First-principles data

r2SCAN predicts that Sn₃RuLa₅ (P6₃/mcm) has a ⟨V_Bader⟩(La) of 25.7 Å3, a ⟨V_Bader⟩(Ru) of 27.8 Å3 and a ⟨V_Bader⟩(Sn) of 43.1 Å3.
r2SCAN+rVV10 gives Zn₃(AsO₄)₂·8H₂O (C2/m) an effective mass of electrons at an angle of 26° to the normal of the ab plane of 0.41 m0, an electron effective mass along an axis tilted 4 degrees from [101̄] of 0.45 m0 and an electron effective mass along b of 0.48 m0.
r2SCAN+rVV10 shifted to the HSE06 gap predicts that C14H14N4O6 (P-1) has a refractive index extrapolated to infinite wavelength of 1.77, an ε_∞ of 3.12, a refractive index n (λ = 589 nm) of 1.81, an optical anisotropy Δn in the long-wavelength limit of 0.396, a Δn(589 nm) of 0.434 and an Abbe coefficient of 27.
r2SCAN gives Ni₃LaSi₂ (P6₃/mmc) a R(450 nm) of 48 %, a R(550 nm) of 47 %, a R(633 nm) of 49 % and a R(650 nm) of 50 %.
r2SCAN+rVV10 predicts that C₂₄H₂₄CuN₆O₈S₂ (P1̄) has a V/N of 8.9 Å^3/atom.
r2SCAN + spin-orbit coupling predicts that Cs3LiF4 (C2/m) has an E_g (r2SCAN+SOC) of 6.63 eV.
r2SCAN predicts that Ru₂WSc (P4/mmm) has a real permittivity ε′ at 633 nm of 12 and an ε″(633 nm) of 38.
r2SCAN predicts that Ga₂CuLa (Cmmm) has a plasma energy ħω_p of 4.58 eV, a r.m.s. Fermi speed of 5.04 ×10⁵ m/s, a figure of merit ρ_0λ of 12.7 ×10⁻¹⁶ Ω m², a smallest intraband plasma frequency of 3.67 eV, a plasma frequency along the direction where it is highest of 5.15 eV and a ρλ product along the best axis of 10.1 ×10⁻¹⁶ Ω m².
r2SCAN gives ordered Ba₀.₅Sr₀.₅CuO₂ (Amm2) a m_h* (∥ a) of 0.31 m0, a m*_h,∥c of 11 m0 and a m*_h,b of 43 m0.
r2SCAN+rVV10 predicts that BaLuCuSe3 (Cmcm) has an electron effective mass m* of 0.53 m0.
r2SCAN gives Ti3Fe2Ag (P4/mmm) a total magnetic moment per atom of 0.00 μB/atom.
r2SCAN predicts that In₂Ba₃Ge₄ (C2/m) has an average imaginary part of the interband relative permittivity (800–2500 nm) of 11.
r2SCAN gives CuNiScY (Amm2) a magnitude of C_Q(Cu) of 25.1 MHz and a highest-frequency Cu NQR line of 14.4 MHz.
r2SCAN gives PtAgSbS₃ (P2₁2₁2₁) an electron effective mass along the c axis of 0.68 m0, an electron effective mass along b of 1.1 m0 and an electron m* (∥ a) of 1.4 m0.
r2SCAN+rVV10 predicts that C₁₀H₆Br₆HgN₂ (C2/m) has an electron effective mass m* of 3.50 m0.
r2SCAN gives SrCa₂Te₃O₉ (P2₁) an energy above the hull (EAH) of 6 meV atom⁻¹, an atomization energy per atom of 4.68 eV atom⁻¹, a density of 4.33 g/cm^3 and a heat of formation with spin-orbit effects included of -2.109 eV atom⁻¹.
r2SCAN gives NiMg₄Sr (Pmma) (remark: metallic, and in good metals electrons carry most of the heat) a K/G of 1.82, a compressional wave velocity of 4.75 km s⁻¹, a transverse sound velocity of 2.67 km s⁻¹, an average acoustic velocity of 2.97 km s⁻¹, a θ_Debye of 307 K and a lower limit of lattice thermal conductivity of 0.67 W m-1 K-1.
r2SCAN gives Pd₅Ta (C2/m) a calculated band gap E_g of 0.00 eV.
r2SCAN+rVV10 gives LaMnSe3 (P21/c) a bulk elastic modulus of 47 GPa.
r2SCAN gives AuPt₉V₂ (P4/mmm) a maximum integrated spin magnetization within an atomic sphere of 1.39 μB.
r2SCAN predicts that MgMnNi4 (F-43m) has an unscreened Drude plasma energy of 4.46 eV, an energy of the lowest plasmon mode of 11.58 eV, a Q_LSP (−ε′/ε″) at 633 nm of 0.57, an opaque-surface solar absorptance α_sol of 33 %, a visible light transmittance of a 10 nm film of 28 % and an average imaginary part of the interband relative permittivity (800–2500 nm) of 53.
r2SCAN gives Co3Pt (Pmmn) a C11 of 414 GPa, a C12 of 134 GPa, a C13 of 164 GPa, a C22 of 385 GPa, a C23 of 161 GPa and a C33 of 366 GPa.
r2SCAN predicts that MoU₃Na₄N₈ (R3̄m) has an energy above the hull (EAH) of 69 meV atom⁻¹, an atomization energy per atom of 5.07 eV atom⁻¹, a density of 7.50 g/cm^3 and a heat of formation with spin-orbit effects included of -1.070 eV atom⁻¹.
r2SCAN gives Ti₉O₂N₄ (P3̄c1) a maximum ρλ over the transport axes of 21.1 ×10⁻¹⁶ Ω m².
r2SCAN gives Pd₃NiSb₈ (R3̄) a real permittivity ε′ at 633 nm of -2.1 and an ε″(633 nm) of 40.
r2SCAN+rVV10 gives Bi₃Pd₂Ca (Pmc2₁) a ΔH_f of -0.47 eV atom⁻¹.
r2SCAN gives IrTi₄S₈ (C2/m) a C11 of 144 GPa, a C12 of 52.8 GPa, a C13 of 46.9 GPa, a C22 of 165 GPa, a C23 of 46.3 GPa and a C33 of 167 GPa.
r2SCAN+rVV10 gives PdHg₂Rb₂Br₂Cl₆ (C2/m) an energy above the hull (EAH) of 0.0 meV atom⁻¹, an atomization energy per atom of 2.66 eV atom⁻¹, a density of 4.82 g/cm^3 and a heat of formation with spin-orbit effects included of -1.241 eV atom⁻¹.
r2SCAN gives MnMg₆N₅ (P6₃/mcm) a separation of the two highest valence bands in the VBM spin channel of 0.00 eV.
r2SCAN gives Al₂Au₃Ca₂ (Cmcm) a R(450 nm) of 47 %, a R(550 nm) of 50 %, a R(633 nm) of 59 % and a R(650 nm) of 61 %.
r2SCAN+U+rVV10 predicts that V₂RbBr₆ (C2/m) has a C44 of 8.2 GPa, a C55 of 8.6 GPa, a C66 of 12.4 GPa, a C15 of 4.7 GPa, a C25 of -3.9 GPa and a C35 of -0.4 GPa.
r2SCAN gives Pd₃CoFe₂ (Cmmm) a C44 of 73.9 GPa, a C55 of 95.8 GPa and a C66 of 128 GPa.